{"compound": "MnSeO4", "space_group": "Pnma", "method": "r2SCAN+U and HSE06", "static relative permittivity": 9.3}
{"compound": "AgH3C5O3S", "space_group": "P-1, no. 2", "method": "r2SCAN meta-GGA", "static relative permittivity": 5.1}
{"compound": "lisiguangite (PtCuBiS3)", "method": "r2SCAN meta-GGA", "static relative permittivity": 27.7}
{"compound": "Mn3OF5", "space_group": "C2/m, no. 12", "method": "r2SCAN+U and HSE06", "static relative permittivity": 8.5}